First-principles data

[r2SCAN meta-GGA] cubic indium phosphide(110) surface in F-43m, No. 216, film thickness 6.2 Å: CBM depth below vacuum = 4.58 eV; vs lab value: electron affinity = 4.38 eV (single crystal, (110) face, photoelectric threshold minus gap)